Computed values

BaPdO2 (space group #123) by HSE06 => magnetic moment 0.00 μB/atom
K2Na2O(O2) (space group #187) by HSE06 => magnetic moment 0.00 μB/atom
KInF4 (potassium tetrafluoroindate) (space group #63) by r2SCAN => magnetic moment 0.00 μB/atom
Sr3Co(CN)3 (space group P63/m) by r2SCAN => magnetic moment 0.00 μB/atom